DFT results

* MnFe2 (Cmcm): r2SCAN volume per atom 13 Å³ per atom
* InZn$_{3}$CuS$_{5}$ (No. 1): an optimally tuned hybrid with spin-orbit coupling calculated VBM–CBM gap 2.6 eV